Simulation summary

Nb₃TiB₄ (space group Pmm2), Ga_B (site 4 of 4), site fraction 1/16 by r²SCAN+SOC => density of states within about 0.4 eV of the Fermi level 0.287 states/eV per atom
ordered Nb₃In₀.₅Ga₀.₅ (space group Pm3̄) by DFT (r2SCAN) => density of states within about 0.4 eV of the Fermi level 1.216 states/eV per atom, energy of mixing from Nb3In and Nb3Ga in the Pm-3n structure 10.59 meV/atom
BaZrIr (space group P4/nmm), neutral Zr interstitial, 24-atom cell by SOGGA => density of states within about 0.4 eV of the Fermi level 0.907 states/eV per atom
HfV6P4 (space group P-6m2), neutral V vacancy (11-fold site), 33-atom cell by DFT (PBEsol) (remark: doubtful: the average over energy may be far from the value at the Fermi level itself, and can even change the other way) => density of states within about 0.4 eV of the Fermi level 0.870 states/eV per atom
NbHf₂C₃ (space group P3̄m1), neutral Vac_Hf, 24-atom supercell by DFT (PBEsol) => density of states within about 0.4 eV of the Fermi level 0.310 states/eV per atom
ordered Ta₀.₃₇₅Nb₀.₆₂₅ (space group P4/mmm) by TASK => density of states within about 0.4 eV of the Fermi level 1.291 states/eV per atom
RhMg₂Si (space group P6₃/mmc), neutral Vac_Si, 32-atom supercell by r²SCAN-L (remark: doubtful) => density of states within about 0.4 eV of the Fermi level 0.315 states/eV per atom
ordered Ba₀.₈₇₅Ca₀.₁₂₅ (space group Fm3̄m), neutral Vac_Ba (next to 10 Ba and 2 Ca), 32-atom supercell by rev-vdW-DF2 => density of states within about 0.4 eV of the Fermi level 1.589 states/eV per atom
Ga₄In₄Mg (space group I4/mmm), neutral In_Ga, 27-atom supercell by HISS => density of states within about 0.4 eV of the Fermi level 0.351 states/eV per atom
CsCl-type AlRu by r²SCAN+SOC => density of states within about 0.4 eV of the Fermi level 0.738 states/eV per atom
FeNb₆As₂ (space group P31m), neutral Vac_As, 27-atom supercell by hybrid DFT (HSE06) => density of states within about 0.4 eV of the Fermi level 0.508 states/eV per atom
Ir₄La₃P₄ (space group Immm) by hybrid DFT (HSE06) => density of states within about 0.4 eV of the Fermi level 0.253 states/eV per atom
Bi₃Ba₅ (space group P6₃/mcm), Cs_Ba (14-fold site), site fraction 1/20 by DFT (PBEsol) => density of states within about 0.4 eV of the Fermi level 0.478 states/eV per atom
AlLaCa₂N (space group P2/m), Zn_Al, site fraction 1/6 by hybrid DFT (HSE06) => density of states within about 0.4 eV of the Fermi level 0.572 states/eV per atom
Y2PdAg (space group Fm-3m), Au substituting for Ag, 1 in 8 by HSE12 => density of states within about 0.4 eV of the Fermi level 0.526 states/eV per atom
TaNb2MoC2 (space group P3m1) by AM05 => density of states within about 0.4 eV of the Fermi level 0.388 states/eV per atom
Ge₃Sb₂Se₃Te₃ (space group Cm), In_Ge (site 2 of 3), site fraction 1/9 by OFR2 => density of states within about 0.4 eV of the Fermi level 0.318 states/eV per atom
Al₁₆Rh₇Ti₆ (space group Fm3̄m), Au_Rh (site 1 of 2), site fraction 1/7 by hybrid DFT (HSE06) => density of states within about 0.4 eV of the Fermi level 0.284 states/eV per atom
MoNiAu2 (space group P4mm) by DFT (PBEsol) => density of states within about 0.4 eV of the Fermi level 0.688 states/eV per atom
TiHf₅C₃N₃ (space group P3m1), Si_C (site 1 of 3), site fraction 1/9 by DFT (PBEsol) => density of states within about 0.4 eV of the Fermi level 0.263 states/eV per atom
AlB2-type Ga₂Ba, neutral Vac_Ba, 24-atom supercell by r²SCAN+SOC => density of states within about 0.4 eV of the Fermi level 0.567 states/eV per atom
Ir₃Zr₂Mg (space group P4/mmm), Ni_Ir (next to 6 Ir, 4 Mg and 4 Zr), site fraction 1/12 by hybrid DFT (HSE06) => density of states within about 0.4 eV of the Fermi level 0.394 states/eV per atom
GaAgV (space group P4/nmm), Mo_V, site fraction 1/8 by DFT (PBEsol) => density of states within about 0.4 eV of the Fermi level 0.477 states/eV per atom
Sn5Ge9Si2 (space group Cm), neutral Sn vacancy (site 5 of 5), 48-atom cell by DFT (PBEsol) (remark: doubtful: it relaxed to a cell whose proportions differ from the given one's by over 8%) => density of states within about 0.4 eV of the Fermi level 0.194 states/eV per atom
Ti₃HfGe₂Si₆ (space group C2), As_Ge (10-fold site), site fraction 1/6 by DFT (PBEsol) => density of states within about 0.4 eV of the Fermi level 0.333 states/eV per atom
MnAl10Au2 (space group C2/m), far pair by TPSS => density of states within about 0.4 eV of the Fermi level 0.449 states/eV per atom, spin polarisation near the Fermi level -21.14 %, net spin moment of the cell 1.606 μB, largest spin moment on one atom 1.647 μB
FeMnTi₂ (space group Fm3̄m), neutral Fe_Mn, 32-atom supercell by r²SCAN+rVV10 => density of states within about 0.4 eV of the Fermi level 0.643 states/eV per atom, spin polarisation near the Fermi level -58.89 %, net spin moment of the cell 3.969 μB, largest spin moment on one atom 0.902 μB
Ga₄N₃As (space group Cm), Pb_Ga (next to 3 N), site fraction 1/16 by r²SCAN+SOC => density of states within about 0.4 eV of the Fermi level 0.085 states/eV per atom
2H-NbSe₂ (space group P6₃/mmc), substitutional vanadium impurity at the Nb site, site fraction 1/8 by r²SCAN+D3(BJ) => density of states within about 0.4 eV of the Fermi level 0.347 states/eV per atom, spin polarisation near the Fermi level -22.61 %, net spin moment of the cell 5.767 μB, largest spin moment on one atom 1.597 μB
RuMo₃N₄ (space group P6̄m2), Nb_Mo (site 1 of 4), dopant: Nb, 5.56% by DFT (r2SCAN) (remark: doubtful: the cells may differ in a second way, such as a distortion that only some of them made, so their differences needn't come from the stated change) => density of states within about 0.4 eV of the Fermi level 0.521 states/eV per atom
Al₅Ru (space group I4/mcm), Pt_Ru, site fraction 1/8 by DFT-LDA => density of states within about 0.4 eV of the Fermi level 0.423 states/eV per atom
CrB-type NiB, Br_B, site fraction 1/12 by hybrid DFT (HSE06) => density of states within about 0.4 eV of the Fermi level 0.241 states/eV per atom